Computed values

barium carbide [C2/c] / r²SCAN+rVV10 / bulk modulus B: 43 GPa
Ir2 P2 Th1 [P4/nmm] / GGA-PBEsol / net spin moment: 0.00 Bohr magnetons per atom
Br4 I2 Mo1 W1 [C2/m] / r²SCAN+U / net spin moment: 0.00 Bohr magnetons per atom
NaMnB2O5 [P-1] / r²SCAN+U / volume: 10.5 Å³/atom
Y3Al2C3N [R3m] / GGA-PBEsol / calculated electronic band gap: 0.00 eV
Ag1 Cr1 F6 Mn1 [R3] / GGA-PBE / max. atomic moment: 4.11 μB / saturation magnetization: 0.73 T / energy advantage of parallel spin alignment over the best alternative arrangement: 12 meV per magnetic atom
MoP2O7 [C2] / r²SCAN+U / max. atomic moment: 1.13 μB / saturation magnetization: 0.00 T / energy advantage of parallel spin alignment over the best alternative arrangement: -3 meV per magnetic atom
As4 Cs2 O7 [C2] / r²SCAN / volume: 21.3 Å³/atom
Ca1 F6 Mg2 [P3̄1m] / HSE06 / calculated direct gap E_g^dir: 9.57 eV / density: 2.96 g/cm³ / decomposition energy (negative if stable): 11 meV atom⁻¹
B2 Ni4 Sc1 [C2/c] / r²SCAN / net spin moment: 0.00 Bohr magnetons per atom
O4 Rb1 Ru1 Sr1 [P4/nmm] / r²SCAN / density: 5.47 g/cm³ / decomposition energy (negative if stable): -2 meV atom⁻¹ / cohesive energy per atom: 4.80 eV per atom
Co1 F6 K2 Pd1 [I4/m] / HSE06 / volume: 14.6 Å³/atom
Cs2OsBrClF4 [Fmm2] / r²SCAN+rVV10 / max. atomic moment: 0.97 μB / saturation magnetization: 0.00 T / energy advantage of parallel spin alignment over the best alternative arrangement: -3 meV per magnetic atom
potassium hexafluorocobaltate(III) [Cmmm] / r²SCAN+U / volume: 16.6 Å³/atom
Ag1 F6 U1 [Ia3̄] / r²SCAN+U / E_f: -3.13 eV per atom
Cu1 Mn6 Ru2 [I4/mmm] / GGA-PBE / volume: 13.0 Å³/atom